Calculated properties

compound; symmetry; theory; non-SOC r2SCAN band gap [eV]; observed
Ra(NH3)2(BH4)2; #30; DFT-r2SCAN; 5.86; -
Na2SnS2F2; #12; DFT-r2SCAN; 2.20; -
K2TiO2S; C2/c; DFT-r2SCAN; 2.96; -
Fr3Mg2H7; I4/mmm; DFT-r2SCAN; 3.22; -
Al2Se3; Cc; DFT-r2SCAN; 2.52; band gap = 3.1 eV (α, monoclinic)
strontium hexafluorozirconate; #166; DFT-r2SCAN; 7.09; -
BaSr2TiO5; #71; DFT-r2SCAN; 3.18; -
Rb2BaCd2Se4; C2/m; DFT-r2SCAN; 1.67; -
LaTiNbO6; #5; DFT-r2SCAN; 3.74; -
NaSrTlSn; #216; DFT-r2SCAN; 0.25; -
Na2HgS2; #61; DFT-r2SCAN; 2.66; -
Ge2OF5; C2/m; DFT-r2SCAN; 4.25; -
Na3LiHf2Se6; C2/m; DFT-r2SCAN; 1.83; -
Cs2Ca(SeO3)2; R-3m; DFT-r2SCAN; 4.94; -
C18H36F6N4NiO6S4; #2; DFT-r2SCAN; 2.28; -
CsYIn2Cl6; #146; DFT-r2SCAN; 3.79; -
yttrium hydride oxide; #166; DFT-r2SCAN; 3.36; YHO (fcc): optical gap = 3.6 eV (film, direct allowed transitions, approximate value)
AgCo(SeO3)2; #33; DFT-r2SCAN; 1.32; -
ZnSn2O2(PO4)2; #43; DFT-r2SCAN; 3.52; -
SrB2O4; Cc; DFT-r2SCAN; 6.43; -
RbCdP; #187; DFT-r2SCAN; 0.57; -
C21H14N2OS; P-1; DFT-r2SCAN; 2.87; -
Na3CeY3Se8; #166; DFT-r2SCAN; 1.17; -
GaSnF4; C2/m; DFT-r2SCAN; 3.74; -